Ba3Sc2UO9 (No. 164) / r²SCAN / mean atoms-in-molecules (AIM) basin volume for Ba 22.8 Å^3 / mean atoms-in-molecules (AIM) basin volume for Sc 8.3 Å^3 / mean atoms-in-molecules (AIM) basin volume for U 13.6 Å^3 / mean atoms-in-molecules (AIM) basin volume for O 14.0 Å^3
Fe3Pt2 (No. 123) / r²SCAN / mean atoms-in-molecules (AIM) basin volume for Fe 10.6 Å^3 / mean atoms-in-molecules (AIM) basin volume for Pt 17.9 Å^3
Ba8RhAu3 (C222) / r²SCAN / mean atoms-in-molecules (AIM) basin volume for Ba 47.8 Å^3 / mean atoms-in-molecules (AIM) basin volume for Rh 42.5 Å^3 / mean atoms-in-molecules (AIM) basin volume for Au 50.7 Å^3
CaAgTaS4 (No. 63) / r2SCAN+rVV10 / mean atoms-in-molecules (AIM) basin volume for Ag 22.1 Å^3 / mean atoms-in-molecules (AIM) basin volume for Ca 13.4 Å^3 / mean atoms-in-molecules (AIM) basin volume for Ta 14.6 Å^3 / mean atoms-in-molecules (AIM) basin volume for S 30.9 Å^3
C4H20MnN2O10S2 (No. 2) / r2SCAN+U+rVV10 / mean atoms-in-molecules (AIM) basin volume for N 10.6 Å^3 / mean atoms-in-molecules (AIM) basin volume for H 3.4 Å^3 / mean atoms-in-molecules (AIM) basin volume for Mn 10.1 Å^3 / mean atoms-in-molecules (AIM) basin volume for C 8.1 Å^3 / mean atoms-in-molecules (AIM) basin volume for O 16.4 Å^3 / mean atoms-in-molecules (AIM) basin volume for S 13.0 Å^3
MgWPd6 (No. 123) / r²SCAN / mean atoms-in-molecules (AIM) basin volume for Mg 5.5 Å^3 / mean atoms-in-molecules (AIM) basin volume for W 13.7 Å^3 / mean atoms-in-molecules (AIM) basin volume for Pd 16.8 Å^3
LaSb3S6 (No. 11) / r2SCAN+rVV10 / mean atoms-in-molecules (AIM) basin volume for La 20.0 Å^3 / mean atoms-in-molecules (AIM) basin volume for Sb 23.4 Å^3 / mean atoms-in-molecules (AIM) basin volume for S 27.4 Å^3
Y8PtP3Se4 (No. 166) / r²SCAN / mean atoms-in-molecules (AIM) basin volume for Y 15.5 Å^3 / mean atoms-in-molecules (AIM) basin volume for Pt 34.1 Å^3 / mean atoms-in-molecules (AIM) basin volume for P 30.9 Å^3 / mean atoms-in-molecules (AIM) basin volume for Se 32.2 Å^3
EuNiAl9 (P63/mmc) / r²SCAN / mean atoms-in-molecules (AIM) basin volume for Eu 21.0 Å^3 / mean atoms-in-molecules (AIM) basin volume for Ni 30.0 Å^3 / mean atoms-in-molecules (AIM) basin volume for Al 15.9 Å^3
Li3Cm(BO3)2 (No. 14) / r²SCAN / mean atoms-in-molecules (AIM) basin volume for Li 3.1 Å^3 / average QTAIM atomic volume of Cm 16.8 Å^3 / mean atoms-in-molecules (AIM) basin volume for B 1.6 Å^3 / mean atoms-in-molecules (AIM) basin volume for O 16.5 Å^3
CdCo4O8 (No. 12) / r2SCAN+U / mean atoms-in-molecules (AIM) basin volume for Cd 16.3 Å^3 / mean atoms-in-molecules (AIM) basin volume for Co 6.9 Å^3 / mean atoms-in-molecules (AIM) basin volume for O 12.7 Å^3
Mo2Si4O7(PO4)4 (P-1) / r2SCAN+U / mean atoms-in-molecules (AIM) basin volume for Mo 9.8 Å^3 / mean atoms-in-molecules (AIM) basin volume for Si 2.7 Å^3 / mean atoms-in-molecules (AIM) basin volume for P 2.7 Å^3 / mean atoms-in-molecules (AIM) basin volume for O 17.0 Å^3
Ba2CrO4 (No. 11) / r2SCAN+U / mean atoms-in-molecules (AIM) basin volume for Ba 23.8 Å^3 / mean atoms-in-molecules (AIM) basin volume for Cr 8.5 Å^3 / mean atoms-in-molecules (AIM) basin volume for O 16.0 Å^3
Ti4WAu3 (No. 123) / r²SCAN / mean atoms-in-molecules (AIM) basin volume for Ti 10.6 Å^3 / mean atoms-in-molecules (AIM) basin volume for W 21.4 Å^3 / mean atoms-in-molecules (AIM) basin volume for Au 23.7 Å^3
CaFe4B4 (No. 86) / r²SCAN / mean atoms-in-molecules (AIM) basin volume for Ca 12.1 Å^3 / mean atoms-in-molecules (AIM) basin volume for Fe 10.7 Å^3 / mean atoms-in-molecules (AIM) basin volume for B 10.1 Å^3
TaVWMo3 (P21/m) / r²SCAN / mean atoms-in-molecules (AIM) basin volume for Ta 16.1 Å^3 / mean atoms-in-molecules (AIM) basin volume for V 11.3 Å^3 / mean atoms-in-molecules (AIM) basin volume for W 17.0 Å^3 / mean atoms-in-molecules (AIM) basin volume for Mo 16.5 Å^3